First-principles data

initially bare TiN(100), with N replaced by O at 5.6 per nm², recoil ejection of Ti from the surface, θ = 0° kick along the outward normal to Ti, 7.839 eV, anchored by 3 Ti-N and 2 Ti-O bonds, 0.27 Å below the highest atom, 0.71 nm² cell, 0 K, single trajectory by r2SCAN molecular dynamics => elevation of Ti relative to its starting height at an elapsed time of 9.51 fs 0.52 Å, elevation of Ti relative to its starting height at an elapsed time of 20.18 fs 1.06 Å, elevation of Ti relative to its starting height at an elapsed time of 32.49 fs 1.59 Å, elevation of Ti relative to its starting height at an elapsed time of 44.83 fs 2.03 Å, elevation of Ti relative to its starting height at an elapsed time of 61.64 fs 2.51 Å, elevation of Ti relative to its starting height at an elapsed time of 84.1 fs 3.03 Å